DFT results

reaction Ir(acac)* + O* → Ir* + CH3C(O)2CHC(CH3)O* on Ir(111), acac: acetylacetonate; optB88-vdW//rev-vdW-DF2 (remark: the same calculation in rev-vdW-DF2 missed its lab check; the saddle is only one stage's, and another may be higher; DFT didn't follow the whole path); E_a relative to separately adsorbed reactants 1.53 eV
the reaction Rh(CH2CHCH2)(CO)2* + O* → Rh(CH2CHCH2)(CO)* + CO2* on Rh(111); RPBE//rev-vdW-DF2 (remark: the path may rise further; only an estimate, as no saddle converged); E_a relative to separately adsorbed reactants 1.77 eV
the reaction Mo((CH3)3CN)2(N(CH3)2)2* + H* → Mo((CH3)3CN)2(N(CH3)2)* + HN(CH3)2* on Si-terminated Mo3Si(110); RPBE//rev-vdW-DF2 (remark: a lower path, on which other bonds change too, may exist); E_a relative to separately adsorbed reactants 1.01 eV
reaction Mo(OH)Cl4* + H* → MoCl4* + H2O* on Si-terminated tetragonal MoSi2(112); optB88-vdW//rev-vdW-DF2 (remark: the same calculation in rev-vdW-DF2 missed its lab check; the surface itself rearranges; the saddle is only one stage's, and another may be higher; DFT didn't follow the whole path); E_a relative to separately adsorbed reactants 1.64 eV